Calculated properties

Formula; Symmetry; Case; Functional; Remark; Result
trigonal CV2; No. 164; uniaxial strain ∥ [0001]: +2.4%; GW (G0W0 from PBEsol); -; "DOS near E_F (about ±0.2 eV) 0.345 states/eV per atom; avg. Fermi velocity v_F 2.220 10⁵ m/s"
cubic CoCa8; No. 225; uniaxial strain ∥ [110]: +0.75%; GAM; doubtful; DOS near E_F (about ±0.2 eV) 0.928 states/eV per atom
Mg2LaSmCu4; P-6m2; -; HSE06; -; "DOS near E_F (about ±0.2 eV) 0.523 states/eV per atom; spin polarization around the Fermi energy 18.57 %; maximum site-projected spin moment 5.708 μ_B"
tetragonal Sn2Nb5V; No. 115; -; r2SCAN; doubtful: the cells may differ in a second way, such as a distortion that only some of them made, so their differences needn't come from the stated change; DOS near E_F (about ±0.2 eV) 1.406 states/eV per atom